Computed values

r2SCAN on r2SCAN+rVV10 geometries predicts that a polar o-phase (Pca21) ZrO2 (101) film with 8 layers of metal ions and vacuum on both sides (polar c direction, ε∥ = -1.5% (biaxial), each 36 Å² cell carrying 1 extra OH⁻ on its positive surface and 1 extra H⁺ on its negative surface) (remark: not checked against measurements) has a surface formation energy (mean of both faces, relative to the equally strained crystal and free H2O at 0 K) of 1.15 J m⁻², an energy relative to the bulk monoclinic (P21/c) phase without strain and free H2O at 0 K of 396.4 meV per cation and an E_bulk(parent crystal, same strain) − E_bulk(monoclinic P21/c, unstrained) of 73.8 meV per cation.
r2SCAN on r2SCAN+rVV10 geometries gives an m-Hf0.5Zr0.5O2 (001) slab in vacuum (P21/c, 4 cation layers) (Hf and Zr alternating plane by plane, 2 surface O swapped for 2 F apiece on each side of a cell of area 27 Å²) (remark: not checked against measurements) a surface formation energy (mean of both faces, relative to the crystal and free HF and H2O at 0 K) of -1.10 J m⁻², an energy above the monoclinic bulk (space group P21/c), with HF and H2O referenced to the free molecules at 0 K of -456.9 meV per cation, a relative energy of the parent bulk polymorph, referenced to bulk monoclinic P21/c of 0.3 meV per cation, a total-energy change per oxygen atom of the bare film replaced by 2 F, with uptake of HF and release of H2O (exothermic if negative) of -2.278 eV and a size of the vacuum-level shift from one face to the other of 0.05 eV.